Simulation summary

| compound | space group | method | remark | result |
|---|---|---|---|---|
| SrAg₆Si₂ | P4/mmm | r²SCAN+rVV10 | - | magnetic moment 0.0 μB/atom |
| Sc₆Ni₁₆Si₇ G-phase | - | r2SCAN | - | mean surface energy of the equilibrium shape 2.057 J/m²; flatness of the equilibrium shape 1; elongation of the equilibrium shape 1; sphericity of the equilibrium shape 0.96; formation energy of a 5 nm particle -0.565 eV per atom |
| LaIn₃I₆ (010) | P2₁/c | r²SCAN+rVV10 | perhaps lowered by a distortion | surface energy 0.2 J/m2 |
| thallium calcium bromide | Cmcm | r²SCAN+rVV10 | - | bulk modulus 26 GPa |